Computed values

At the rev-vdW-DF2 level, Ta(HI)NI3_ad on N-term. ε-TaN(10-11) (remark: some starts fell apart, so it may be short-lived) shows an adsorption-induced work function change at a coverage of one adsorbate per 1.12 nm² of -0.49 eV.